DFT results

compound & space group & theory & remark & result \\
\hline
Na$_3$Sb$_3$O$_{14}$As$_2$ & P2$_1$/c & r2SCAN meta-GGA & - & computed minimum direct band gap 2.73 eV; bandgap calculated with spin–orbit coupling (SOC) 2.58 eV \\
triclinic CsPuBr₂Cl₆ & P-1, #2 & HSE06 hybrid DFT & - & computed minimum direct band gap 1.66 eV \\
C$_{20}$H$_{12}$Br$_2$N$_2$ & P$\bar{1}$ & HSE06 hybrid DFT & - & computed minimum direct band gap 3.38 eV; bandgap calculated with spin–orbit coupling (SOC) 3.28 eV \\
Zr$_8$Sc$_2$O$_{19}$ & P$\bar{4}$m2 & GW (G0W0@r2SCAN) & - & computed minimum direct band gap 4.84 eV; Z$_{VBM}$ 0.77; QP weight at the CBM 0.81; bandgap calculated with spin–orbit coupling (SOC) 4.73 eV; computed lowest direct energy gap with spin–orbit effects 4.84 eV \\
ErCmS$_3$ & Cmcm & r2SCAN meta-GGA & 4f levels left out & computed minimum direct band gap 1.56 eV; bandgap calculated with spin–orbit coupling (SOC) 1.12 eV \\
C$_9$H$_{14}$N$_4$O$_3$ & Pc & HSE06 hybrid DFT & - & computed minimum direct band gap 4.96 eV; bandgap calculated with spin–orbit coupling (SOC) 4.62 eV \\
C$_{10}$H$_8$Cl$_2$Cu$_2$N$_2$ & P2$_1$/c & HSE06 hybrid DFT & - & computed minimum direct band gap 2.23 eV; bandgap calculated with spin–orbit coupling (SOC) 1.92 eV \\
TiGa$_2$O$_5$ & C2/c & HSE06 hybrid DFT & - & computed minimum direct band gap 4.27 eV; bandgap calculated with spin–orbit coupling (SOC) 4.06 eV \\